DFT results

With r2SCAN, we obtain for LiDyW₂O₈ (lithium dysprosium tungstate) (P2/c) a mean atoms-in-molecules (AIM) charge on Li of 0.92 e, a mean atoms-in-molecules (AIM) charge on Dy of 2.30 e, a mean atoms-in-molecules (AIM) charge on W of 3.10 e and a mean atoms-in-molecules (AIM) charge on O of -1.18 e.